According to DFT-HSE06, a Hg3 Se1 Te4 Zn2(0 1 0) slab (Imm2) (4.4 Å film) has a theoretical Eg (direct) of 2.021 eV.
At the WC level, the point defect Sr_{La} (site 2 of 3) in lanthanum oxide (La2O3) (R-3) (1 in 12) shows a total magnetic moment per cell of 0.976 μ_B and a highest spin magnetic moment among all atomic sites of 0.132 μ_B.
At the HISS level, a (1 0 0)-oriented surface of zirconium gallium selenide (ZrGaSe) (P4/nmm) (5.5 Å film) shows a density of states within about 0.2 eV of the Fermi energy of 0.256 states/eV per atom.
At the optPBE-vdW level, the point defect Cd_{Mg} (site 2 of 3) in Sr-Mg-Y compound SrMg9Y2 (C2/m) (1 in 27) (remark: doubtful: it includes the strain energy of another functional's geometry) shows a substitution energy E_sub of -0.5 eV.
According to DFT-PBEsol, As4 Ga3 In4 Sb3 (Cm) has a theoretical E_LUMO − E_HOMO of 0.000 eV.
At the r2SCAN+D3(BJ) level, a sheet of CdSbI (P21/m) (2 layers) shows a CBM depth below vacuum of 4.7 eV.
At the TM level, the neutral point defect Ag_{Pd} (next to 4 Ag, 2 Bi and 6 Pd) in Pd-Ag-Bi compound Pd5Ag2Bi (C2/m) (32-atom cell, from the pure elements) (remark: doubtful: it includes the strain energy of another functional's geometry) shows a defect formation enthalpy ΔHf of 0.3 eV.
According to DFT-r2SCAN, the point defect Cr_{Fe} (next to 2 Co, 4 Fe, 2 Ni and 4 Pt) in Fe-Co-Pt-Ni compound Fe6Co3Pt4Ni3 (Cmmm) (1 in 12) has a lattice parameter a of 7.305 Å, a b lattice parameter of 7.405 Å, a c of 7.455 Å, a mean distance between the dopant and its 12 nearest neighbours of 2.675 Å and a relative change in mean atomic volume of 0.494 %.
According to MACE-MPA-0 (machine-learned potential), TiNbCN (C2/m) has a lowest zone-center optical phonon frequency (negative if imaginary) of 127.8 cm-1.
At the DFT (LDA) level, the neutral point defect Ga_{Sb} (next to 2 Al and 2 Ga) in ordered Ga0.75Al0.25Sb (C2221) (32-atom cell) (remark: doubtful) shows a total magnetic moment per cell of 0.000 μ_B and a highest spin magnetic moment among all atomic sites of 0.000 μ_B.
According to DFT-r2SCAN, the Ta-Au compound TaAu5 (C2/m) has a lattice parameter a of 12.31 Å, a b lattice parameter of 2.868 Å, a c of 6.207 Å, a mass density of 18.29 g cm⁻³, an average nearest-neighbour interatomic distance of 2.842 Å and an angle β between the conventional lattice vectors a and c of 105.0 degrees.
At the DFT-r2SCAN level, the neutral point defect V_{In} (next to 3 In and 2 Zn) in Ba-Zn-In compound BaZnIn6 (P4/mmm) (32-atom cell) shows a density of states within about 0.4 eV of the Fermi energy of 0.307 states/eV per atom.
At the DFT-HSE06 level, the neutral point defect Ge_{i} in ordered Sn0.125Ge0.125Si0.75 (P3m1) (32-atom cell) shows a theoretical E_LUMO − E_HOMO of 0.000 eV.
According to DFT-r2SCAN, the point defect O_{N} (site 3 of 4) in As1 In6 N4 P1 (P3m1) (1 in 12) has a theoretical E_LUMO − E_HOMO of 0.000 eV.
According to DFT-r2SCAN, Hf6GeAs2 (P-62m) has an E_f of -0.8 eV atom⁻¹.
According to DFT-PBEsol, the Ag-Pt compound Ag3Pt4 (I4/mmm) has a density of states within about 0.4 eV of the Fermi energy of 0.890 states/eV per atom.
According to DFT-PBEsol, the neutral point defect V_{Cu} in a sheet of copper chromium sulfide (Cu2CrS4) (28-atom cell) has an E_vac − EF of 5.4 eV.
At the DFT-PBEsol level, a (1 0 0)-oriented surface of silver copper indium sulfide (Ag2CuInS4) (I-4) (8.4 Å film) shows an E_vac − EF of 5.3 eV.
At the DFT-r2SCAN level, In substituting for Pd in Sr2Pd2Ag (P4/mbm) (1 in 12) shows a lattice parameter a of 7.647 Å, a c of 4.326 Å, a mean distance between the dopant and its 9 nearest neighbours of 3.171 Å and a relative change in mean atomic volume of 2.451 %.
At the DFT-PBEsol level, the point defect Li_{Pd} (site 2 of 2) in Co-Pd compound CoPd3 (I4/mmm) (1 in 24) shows a density of states within about 0.4 eV of the Fermi energy of 1.237 states/eV per atom, a spin polarisation of the electronic states near the Fermi level of -53.82 %, a total magnetic moment per cell of 22.38 μ_B and a highest spin magnetic moment among all atomic sites of 2.075 μ_B.
At the DFT-PBEsol level, a (1 1 0)-oriented surface of ruthenium palladium arsenide (RuPdAs) (F-43m) (10.1 Å film) shows a theoretical energy gap of 0.0 eV.
According to DFT (LDA), a 2D slab of ordered GaSe0.75S0.25 (Cm) (1 layer) (remark: doubtful) has an orientationally averaged effective hole mass (harmonic average) of 2.801 m0.
At the DFT-PBEsol level, S2 Sc3 Te2 (C2/m) (remark: without LO-TO splitting) shows an ω_max(Γ) of 304 cm-1.
At the DFT-r2SCAN level, a neutral Zn vacancy (site 1 of 3) in Cd3HgZn3S7 (R3m) (42-atom cell) (remark: doubtful: the moment doesn't fit the electron count, so bands are partly filled on this k-mesh) shows a total magnetic moment per cell of 1.75 μ_B and a highest spin magnetic moment among all atomic sites of 0.288 μ_B.
According to DFT-PBEsol, the Sc-Fe-Al compound ScFeAl2 (P4/mmm) (remark: doubtful: it relaxed to a cell whose proportions differ from the given one's by over 8%) has a bulk modulus B of 118 GPa.
At the DFT-PBEsol level, the point defect Cd_{In} (site 2 of 4) in Al1 As1 In4 Sb4 (P1) (1 in 12) shows a theoretical E_LUMO − E_HOMO of 0.000 eV.
At the DFT-r2SCAN level, a Ca1 Cl6 Cs1 Sb1(11-20) slab (P312) (3.5 Å film) shows a surface energy of 0.2 J/m^2.
At the DFT-PBEsol level, a (100) thin film of Ge1 Mn2 Si1 Y1 (about 8 Å thick, with Cr for the outermost Mn) shows a net magnetic moment μ of 0.9 Bohr magnetons per atom.
According to vdW-DF-cx, a (1 1 0)-oriented surface of Rh-Ni-Cu-Zn compound RhNiCuZn (F-43m) (10.2 Å film) (remark: doubtful: it includes the strain energy of another functional's geometry) has a surface energy of 2.3 J/m^2.
According to DFT-r2SCAN, W2Mo5CrN8 (P3m1) has an E_f of -0.4 eV atom⁻¹.
At the DFT-PBEsol level, the neutral point defect H_{i} in ordered Ge0.375Si0.625 (P-4m2) (32-atom cell, Ge-rich) shows a defect formation enthalpy ΔHf of 1.3 eV.
According to DFT-r2SCAN, the point defect Ca_{Rb} in rubidium barium rhodium fluoride (RbBaRhF6) (F-43m) (1 in 4) has a lattice parameter a of 8.172 Å, a mean distance between the dopant and its 12 nearest neighbours of 2.666 Å and a relative change in mean atomic volume of -2.916 %.